DFT results

compound  system  theory  remark  Ru 3d5/2 binding energy (referenced to the Fermi level, calibrated to one measured line) [eV]  Ru 3d5/2 CLS relative to the substrate component [eV]
Ru(0001)-(2×2) with 0.25 ML of O in hcp sites  surface Ru atom (bonded to 9 Ru, and to Br of the adsorbate; 1.2 Å below the adsorbate-free surface's top heavy atom; one of 4 alike) beside reacted SiBr4 (split into Br2Si (on O and Ru) and 2 × Br (on Ru)), coverage 0.99 × 10¹⁴ cm⁻²  RPBE ΔSCF on r2SCAN+rVV10 geometries  its lab check passed, but had no case like this; other products may be lower  279.64  -0.35